Simulation summary

Calculations on orthorhombic Cd1 Mg1 O4 Sn2 [Cmmm] with DFT (r2SCAN) yield a formation enthalpy of -1.31 eV atom⁻¹.
Calculations on orthorhombic Au1 Cu2 Ge1 Te4 [Aem2] with SevenNet-0 (machine-learned potential) yield a formation enthalpy of -0.14 eV atom⁻¹.
With DFT (PBEsol), we obtain for orthorhombic Al2 Mo1 O8 Sb1 [Cmmm] (remark: not the ground state) a formation enthalpy of -2.32 eV atom⁻¹.
With vdW-DF-cx, we obtain for orthorhombic Sb2 Sn1 Sr2 [Cmc2₁] a formation enthalpy of -0.86 eV atom⁻¹.